Crystal & Symmetry & Method & Mean Bader charge (Co) [e] & Mean Bader charge (Pd) [e] & Mean Bader charge (In) [e] \\
\hline
Co-Pd-In compound CoPdIn$_{2}$ & P4/mmm & DFT (r2SCAN) & -0.25 & -0.62 & 0.43 \\